Mg3AlGaO6 [R3m] by DFT (r2SCAN) → mean atomic volume 11 Å³/atom
NbAsP [C2/m] by DFT-PBEsol → mean atomic volume 17 Å³/atom